First-principles data

| formula | symmetry | case | theory | remark | formation enthalpy [eV] |
|---|---|---|---|---|---|
| NiSi | Pmmn | neutral O interstitial, 32-atom cell, Si-rich | r²SCAN+rVV10 | doubtful: it includes the strain energy of another functional's geometry | 0.46 |
| FeSi-type cobalt monosilicide | - | neutral interstitial boron, Co-rich environment, 32 atoms per supercell | GGA-PBE | doubtful: it includes the strain energy of another functional's geometry | 3.50 |
| NbSnS2 | P63/mmc | neutral Sn vacancy, 32-atom cell, from the pure elements | GGA-PBE | - | 0.82 |
| SnSi4C5 | I-4m2 | neutral Si-on-C antisite (site 3 of 3), 50-atom cell, from the pure elements | PBE+D3(BJ) | doubtful: it includes the strain energy of another functional's geometry | 2.87 |
| Ti2Al5 | No. 166 | neutral interstitial oxygen, Ti-rich environment, 28 atoms per supercell | MACE-MPA-0 (machine-learned potential) | - | -5.64 |
| Ga3AlAs2Sb2 | Pmm2 | neutral Ga vacancy (site 2 of 3), 32-atom cell, from the pure elements | SevenNet-l3i5 (machine-learned potential) | - | 1.40 |
| aluminum | - | neutral interstitial hydrogen, pure-element reservoirs, 27-atom supercell | PBE+D3(BJ) | doubtful: it includes the strain energy of another functional's geometry | 0.70 |
| ThRu2Ge2 | No. 139 | neutral ruthenium-on-thorium antisite defect, pure-element reservoirs, 25-atom supercell | GGA-PBEsol | - | 5.14 |